Computed values

At the DFT (r2SCAN) level, HfRh₆Ge₃P (P6̄m2) shows an elastic stiffness C11 of 323 GPa, an elastic stiffness C12 of 156 GPa, an elastic stiffness C13 of 179 GPa, an elastic stiffness C33 of 294 GPa and an elastic stiffness C44 of 87.9 GPa.
At the DFT (r2SCAN) level, Rb₃Li₂PuF₉ (P3̄m1) shows a calculated band gap of 1.43 eV.
According to r²SCAN+rVV10, indium monobismuthide (InBi) (P6₃/m) has a 400–700 nm absorption cross section per volume of a sphere in water in the small-particle limit of 9.1 μm²/μm³ and a 700–1350 nm absorption cross section per volume of a sphere in water in the small-particle limit of 2.5 μm²/μm³.
At the DFT (r2SCAN) level, sodium potassium fluorosilicate (KNaSiF₆) (Pnma) shows an electron effective mass m_n* (density of states) of 0.59 m_0, a conduction band effective density of states N_c at room temperature of 1.1e+19 cm⁻³, an energy separation between the two lowest conduction bands of 1.45 eV, a m_h* of 14 m_0, a hole density-of-states effective mass of 16 m_0 and a N_V (300 K) of 1.7e+21 cm⁻³.
According to DFT (r2SCAN), KCa₂Fe₄As₄F₂ (I4/mmm) has a maximum integrated spin magnetization within an atomic sphere of 2.88 μB and an energy of the lowest competing magnetic order relative to the lowest altermagnetic order of -99 meV per magnetic atom.
At the r²SCAN+rVV10 level, C₁₂H₂F₈N₂ (P2₁/c) shows a principal EFG component V_zz at the H site of 2.87 ×10²¹ V/m², a η of the EFG at H of 0.06, a modulus of the hydrogen nuclear quadrupole coupling e²Qq/h of 0.198 MHz, a highest H NQR frequency of 0.152 MHz, a principal EFG component V_zz at the N site of -11.2 ×10²¹ V/m² and a η of the EFG at N of 0.19.
According to DFT (r2SCAN), Zr₃V₄Fe₂ (P1̄) has an elastic stiffness C11 of 188 GPa, an elastic stiffness C12 of 88.8 GPa, an elastic stiffness C13 of 81.0 GPa, an elastic stiffness C22 of 190 GPa, an elastic stiffness C23 of 79.4 GPa and an elastic stiffness C33 of 206 GPa.
According to r²SCAN+rVV10, Cs₃K₂AuAs₂ (R3̄m) has a formation energy from the elements of -0.57 eV atom⁻¹.
At the r²SCAN+rVV10 level, KNa2SbCl6 (R3) shows a hole eff. mass (ab plane) of 18 m_0.
At the r²SCAN+U level, BaTm2NiO5 (Immm) shows an elastic stiffness C11 of 308 GPa, an elastic stiffness C12 of 53.6 GPa, an elastic stiffness C13 of 124 GPa, an elastic stiffness C22 of 305 GPa, an elastic stiffness C23 of 76.0 GPa and an elastic stiffness C33 of 266 GPa.
According to r²SCAN+U, Rb2CuNiCl6 (I4/mmm) has a calculated band gap of 1.19 eV.
According to DFT (r2SCAN), TaNb₂W (F4̄3m) has a reflectivity (450 nm) of 52 %, a reflectivity (550 nm) of 52 %, a reflectivity (633 nm) of 54 % and a reflectivity (650 nm) of 55 %.
According to r²SCAN with spin–orbit coupling, MgAuO₂ (P1̄) has a spin-splitting energy ΔE (VB) of 0.00 meV, a valence-band spin-splitting coefficient α of 0.00 eV Å, a CB spin splitting of 0.00 meV and a spin-splitting strength α in the conduction band of 0.00 eV Å.
At the DFT (r2SCAN) level, SiP2O7 (Pa-3) shows a 3p orbital population per Si atom (occupied states) of 1.0, an occupied Si 3p band center relative to the valence band maximum of -7.59 eV, a 3p orbital population per P atom (occupied states) of 1.1, an occupied P 3p band center relative to the valence band maximum of -6.26 eV, a 2p orbital population per O atom (occupied states) of 5.1 and an occupied O 2p band center relative to the valence band maximum of -3.41 eV.
According to DFT (r2SCAN), MgFeRh₁₄ (P4/mmm) has an average QTAIM charge of Mg of 1.61 e, an average QTAIM charge of Fe of 0.77 e and an average QTAIM charge of Rh of -0.17 e.
According to DFT (r2SCAN), Mg₃CuAu₂ (Cmmm) has a real permittivity ε′ at 633 nm of -29 and an imaginary dielectric function ε_2(633 nm) of 15.
At the r²SCAN with spin–orbit coupling level, CuPO4 (Pnma) shows a spin-splitting energy ΔE (VB) of 0.00 meV, a valence-band spin-splitting coefficient α of 0.00 eV Å, a CB spin splitting of 0.00 meV and a spin-splitting strength α in the conduction band of 0.00 eV Å.
At the hybrid DFT (HSE06) level, SbCNS₃F₆ (P1̄) shows a calculated smallest valence-to-conduction band separation at the same k-point of 1.60 eV and a calculated energy gap including spin-orbit interaction of 1.60 eV.
According to DFT (r2SCAN), divanadium nitride (V₂N) (Pbcn) has a bare Drude plasma energy of 3.60 eV, a smallest principal Drude plasma energy ħω_p of 2.91 eV, a lowest plasmon energy ħω_pl of 14.50 eV, a solar absorptance α_s (opaque) of 40 %, a VLT (10 nm film) of 17 % and a width of the hyperbolic region of 0.00 eV.
At the DFT (r2SCAN) level, K₃Rh(C₂O₄)₂Cl₂·4H₂O (C2/m) shows an electron effective mass m_n* (density of states) of 13 m_0, a conduction band effective density of states N_c at room temperature of 1.1e+21 cm⁻³, an energy separation between the two lowest conduction bands of 0.68 eV, a m_h* of 6.9 m_0, a hole density-of-states effective mass of 8.8 m_0 and a N_V (300 K) of 6.5e+20 cm⁻³.
At the r²SCAN+rVV10 level, Na₃LaPu₂Se₆ (C2/m) shows a net magnetization of 0.83 Bohr magnetons per atom.
At the DFT (r2SCAN) level, Ca₈Mg₂Cu (C2/m) shows a modulus of rigidity of 9.2 GPa, a Young modulus of 24.1 GPa, a Poisson's coefficient ν of 0.32, a crystallographic density D_x of 1.88 g/cm3, a bulk modulus B of 22.1 GPa and an A^U of 0.79.
At the DFT (r2SCAN) level, titanium disilicide (TiSi₂) (Pnma) shows an Im ε_inter at ħω = 0.5 eV of 51, an Im ε_inter at ħω = 0.75 eV of 43, an Im ε_inter at ħω = 1 eV of 38, an Im ε_inter at ħω = 1.25 eV of 35, an Im ε_inter at ħω = 1.5 eV of 31 and an Im ε_inter at ħω = 2 eV of 26.
At the r²SCAN+U+rVV10 level, FeZrCl6 (C2/c) shows a T_CW of -2.3 K.
At the DFT (r2SCAN) level, NH₄ZnBP₂O₈ (P1̄) shows a rate of change of the band gap with pressure of 86.9 meV/GPa, a calculated change in band gap per unit volumetric strain of -3.84 eV, a calculated volume deformation potential of the minimum direct band gap of -4.27 eV and a bulk modulus B of 44.3 GPa.
At the r²SCAN+rVV10 level, Fr₂PtCl₆ (Fm3̄m) shows an E(VB) − E(VB−1) of 0.00 eV.
At the r²SCAN shifted to the HSE06 gap level, Na₂SrCdF₆ (P2₁/c) shows an energy at which direct absorption first reaches 1 per micrometre of 7.41 eV, a calculated absorption onset relative to the band gap of 0.62 eV, an energy at which direct absorption first reaches 10 per micrometre of 7.91 eV, an absorption coefficient at 589 nm from direct transitions of 0.00 per μm and a limiting efficiency of a 0.5-micrometre-thick solar cell based on the direct absorption spectrum of 0.0 %.
At the r²SCAN+rVV10 level, TlIn₂Br₄ (C2/m) shows an average volume of thallium atoms by Bader partitioning of 32.7 Å^3, an average volume of indium atoms by Bader partitioning of 28.4 Å^3 and an average volume of bromine atoms by Bader partitioning of 38.3 Å^3.
According to DFT (r2SCAN), HfZrTiNi2Pd2As4 (Pm) has an elastic stiffness C46 of -0.5 GPa.
At the r²SCAN+rVV10 level, Bi₃TeCl₇ (P3m1) shows an average QTAIM charge of Bi of 1.52 e, an average QTAIM charge of Te of -0.38 e and an average QTAIM charge of Cl of -0.60 e.
According to DFT (r2SCAN), Mn₅Ge₃B (P6₃/mcm) has a local magnetic moment on Ge of -0.17 μB and a local magnetic moment on B of -0.28 μB.
According to DFT (r2SCAN), BaCaSn₃ (Cmce) has an Im ε_inter at ħω = 0.5 eV of 13, an Im ε_inter at ħω = 0.75 eV of 17, an Im ε_inter at ħω = 1 eV of 19, an Im ε_inter at ħω = 1.25 eV of 18, an Im ε_inter at ħω = 1.5 eV of 22 and an Im ε_inter at ħω = 2 eV of 23.